First-principles data

1. BaRh2Zn [R-3m]: PET-OMat-S (machine-learned potential) single-crystal elastic constant C44 6.76 GPa, Hill-averaged Poisson ratio 0.346
2. Ir2Rh7 [P-31m]: PET-OMat-S (machine-learned potential) single-crystal elastic constant C44 140.1 GPa, Hill-averaged Poisson ratio 0.252, aggregate compressional wave velocity V$_P$ 5.726 km/s, aggregate shear-wave velocity V$_S$ 3.297 km/s, Debye temperature from elastic wave velocities 450.8 K
3. PdAu8Zn6 [R-3]: SevenNet-0 (machine-learned potential) single-crystal elastic constant C44 9.22 GPa, Hill-averaged Poisson ratio 0.432, aggregate compressional wave velocity V$_P$ 2.901 km/s, aggregate shear-wave velocity V$_S$ 1.003 km/s, Debye temperature from elastic wave velocities 130.2 K
4. MnCo3 [I4/mmm]: MEAM (force field) single-crystal elastic constant C44 90.08 GPa, Hill-averaged Poisson ratio 0.331, aggregate compressional wave velocity V$_P$ 5.751 km/s, aggregate shear-wave velocity V$_S$ 2.892 km/s, Debye temperature from elastic wave velocities 431.9 K
5. Cs2Ca2AsSb [P4mm]: PBEsol single-crystal elastic constant C44 6.34 GPa, Hill-averaged Poisson ratio 0.275, aggregate compressional wave velocity V$_P$ 2.941 km/s, aggregate shear-wave velocity V$_S$ 1.638 km/s, Debye temperature from elastic wave velocities 160.4 K
6. HfMoSb [I4/mmm]: PET-OMat-S (machine-learned potential) single-crystal elastic constant C44 21.76 GPa, Hill-averaged Poisson ratio 0.327
7. Ti$_3$Ru$_2$Cu [#123]: PET-OMAD-S (machine-learned potential) single-crystal elastic constant C44 75.80 GPa, Hill-averaged Poisson ratio 0.307, aggregate compressional wave velocity V$_P$ 5.835 km/s, aggregate shear-wave velocity V$_S$ 3.077 km/s, Debye temperature from elastic wave velocities 423.9 K
8. SrBa$_2$NSb [#123]: PBEsol single-crystal elastic constant C44 34.28 GPa, Hill-averaged Poisson ratio 0.214, aggregate compressional wave velocity V$_P$ 3.957 km/s, aggregate shear-wave velocity V$_S$ 2.387 km/s, Debye temperature from elastic wave velocities 251.5 K